With MS2, we obtain for CrB-type YSi (uniaxially strained by -3% along [010]) a density of states within about 0.2 eV of the Fermi level of 0.497 states/eV per atom and a mean Fermi velocity of 4.587 10⁵ m/s.

With HSE06 hybrid DFT, we obtain for NiAuSn in I4/mmm a density of states within about 0.2 eV of the Fermi level of 0.447 states/eV per atom.